First-principles data

## AgS₃Br (space group P1̄)
HSE06 results
calculated bandgap energy: 2.44 eV

## Ta₂VRh (space group Ama2)
r²SCAN results
average Ta Bader charge: 0.58 e
average V Bader charge: 0.73 e
average Rh Bader charge: -1.89 e